1. alpha-MnSe (space group Fm-3m): WC (remark: not the ground state) net magnetic moment 2.16 μB/atom
2. RuPtCuAl3 (space group No. 65), superlattice with a 2 + 2 repeat: r²SCAN density 9.014 g/cm³, mean distance to the nearest neighbour 2.538 Å, lattice constant a 4.143 Å, lattice constant b 12.47 Å, lattice constant c 12.57 Å, mean distance from Ru to its 14 nearest neighbours 2.748 Å
3. Sc4As2BiSb (space group No. 166), superlattice with a 1 + 1 repeat: r²SCAN volume 23.3 Å³/atom
4. KInSb (space group No. 12): HSE06 mean distance from In to its 4 nearest neighbours 2.934 Å